Calculated properties

compound; space group; case; method; substitution energy [eV]
GeSi₃; P4̄m2, #115; As_Ge center, 1 in 8; PET-MAD-S 1.6 (machine-learned potential); 0.14